DFT results

compound & case & functional & remark & result \\
\hline
*SiICH3 → *SiCH3 + *I on Mo5Si3(110) (Si-terminated) & - & optB88-vdW//rev-vdW-DF2 & not checked against measurements & ΔE$_{rxn}$ (species adsorbed separately) -0.62 eV \\
the reaction N2O* → NO* + N* on Rh(111) precovered with 1.9 (MeCp) per nm² & 1.57 nm² cell & RPBE//rev-vdW-DF2 & not checked against measurements & ΔE$_{rxn}$ (species adsorbed separately) -1.59 eV \\
amorphous GeSe2 & reaction Se-Se + CH3OH → Se-OCH3 + H-Se of one molecule with one Se-Se bond, lowest found in a search over such bonds & rev-vdW-DF2 on r2SCAN+rVV10 geometries & the same calculation in r2SCAN+rVV10 missed its lab check on reaction energies; a learned potential made the glass & E(product) − E(empty glass) − E(free molecule) 0.68 eV \\
rebonded SB-stepped Si(001)-2×1 surface (otherwise bare) & reaction Br* + H* → HBr(g) (recombinative desorption) at the two atoms of the upper terrace's last dimer (Si-Br and Si-H), 4.73 nm² surface cell & r2SCAN+rVV10 & not checked against measurements; other bonds change too; the steps were kept buckled, though a level form with spins is lower in some methods & net reaction energy to the desorbed, separated products 2.87 eV \\
dissociation of adsorbed Al(CH$_3$)$_3$ into adsorbed Al(CH$_3$)$_2$ and CH$_3$ on the Al-terminated θ-CuAl$_2$(001) surface bearing 2.2 hfac per nm² & 1.83 nm² cell, hfac: hexafluoroacetylacetonate & optB88-vdW//rev-vdW-DF2 & this method puts whole depositions too far uphill; the layer rearranges into a lower form than its reference; the surface itself rearranges; the layer has a lower arrangement that the search missed; the search may have missed a lower arrangement of the layer & ΔE$_{rxn}$ (species adsorbed separately) -0.40 eV \\
adsorbate-free MgO(100) & etch step *MgCl + HCl(g) → *MgCl-Cl + H (on 1 O) (HCl splitting its H-Cl bond; once the site has reacted with 1 HCl), 1.41 nm² surface cell & RPBE//r2SCAN+rVV10 & not checked against measurements; other bonds change too & energy of the product state with respect to the non-interacting reactants -0.37 eV \\
fluorinated wurtzite ZnO(0001) with 5.6 bridging F per nm² & etch step *ZnF + *O + HF(g) + HF(g) → *ZnF-F + *O-H + HF(g), where F is shared with Zn and Zn (HF splitting its H-F bond over ZnF and O, with a second HF as the proton's relay), before the step, one O at the site has bonded Zn neighbors at 1.95, 2.01, 2.04 and 2.05 Å, simulation cell area 1.08 nm² & rev-vdW-DF2//r2SCAN+rVV10 & not checked against measurements; the polar slab has an unscreened field & ΣE(isolated products) − ΣE(isolated reactants) -0.68 eV \\
Ge(110) with a monolayer of F (one on each outermost Ge atom) & etch step (*Ge)GeF3 + *Ge-F → *Ge + *Ge + GeF4(g) (GeF4 leaving, with a neighbour's F; once the site has reacted with 2 F2), 1.36 nm² surface cell & HSE06-D3(BJ)//r2SCAN+rVV10 & not checked against measurements; the atom is taken from another neighbour than the equation's & reaction energy (to the separated products, at the best site found) 0.09 eV \\